Calculations on TiB₂ (space group P6/mmm, hexagonal) (fixed CrB₂ cell) with WC yield a near-Fermi-level density of states (DOS, window half-width ≈ 0.2 eV) of 0.115 states/eV per atom. With PBEsol, we obtain for In₃MgLa₄ (space group R3̄m, rhombohedral) a near-Fermi-level density of states (DOS, window half-width ≈ 0.2 eV) of 0.874 states/eV per atom, a Voigt–Reuss–Hill shear modulus of 20.74 GPa, a modulus of elasticity (Hill average) of 54.48 GPa, a stiffness matrix element C11 of 91.09 GPa, a stiffness matrix element C12 of 34.13 GPa and a stiffness matrix element C13 of 21.14 GPa. Calculations on CuNiCl₆ (space group R3̄, rhombohedral) with optB88-vdW yield a near-Fermi-level density of states (DOS, window half-width ≈ 0.2 eV) of 1.248 states/eV per atom. With HSE06, we obtain for Ru₂TaZr (space group P4/mmm, tetragonal) (+2.4% [100] uniaxial strain) a near-Fermi-level density of states (DOS, window half-width ≈ 0.2 eV) of 0.627 states/eV per atom, an average band velocity magnitude at EF of 3.928 10⁵ m/s and a σ (uniaxial, tension positive) of 1.854 GPa.